We ran HSE06 on the gallium aluminum arsenide Ga₂Al₃As₅ (Cm) ([100] axis strained uniaxially by -2.4%) and found that its theoretical minimum vertical band gap is 2.087 eV, its E(ε) − E(0) is 5.604 meV atom⁻¹ and its uniaxial stress (tension positive) is -3.260 GPa.
We ran WC on the yttrium indium aluminum nitride YIn₂AlN₄ (Cmmm) (remark: doubtful) and found that its harmonic mean of the directional hole effective masses is 0.443 m₀.
We ran PET-OMAD-S (machine-learned potential) on Cs2TaNbO6 (R3m) (remark: without LO-TO splitting) and found that its ω_max(Γ) is 817 cm-1.
We ran HSE06+D3(BJ) on the tantalum niobium fluoride TaNbF₈ (Cmmm) and found that its Voigt–Reuss–Hill shear modulus is 32.28 GPa, its VRH Young's modulus is 77.93 GPa, its Γ-point frequency of the computational cell's topmost phonon branch is 680.4 cm-1, its mixing enthalpy with respect to I4/mmm NbF₄ and I4/mmm TaF₄ is -50.74 meV atom⁻¹ and its isotropic Poisson ratio (VRH) is 0.207.